vdW-DF predicts that a Ge substitutional on Ga in cubic GaP (1 of 16 replaced) has a computed widest gap near the Fermi level of 1.126 eV and a computed gap between filled and empty levels of 0.000 eV. Measurements on undoped GaP (zincblende, F-43m) find a band gap of 2.3 eV (300 K).
GGA-PBE gives a Pb substitutional on Al (site 4 of 5) in monoclinic Al5GaAs6 (Cm) (6.67% Pb doping) (remark: doubtful) a net spin moment of the cell of 0.248 μB and a largest spin moment on one atom of 0.024 μB.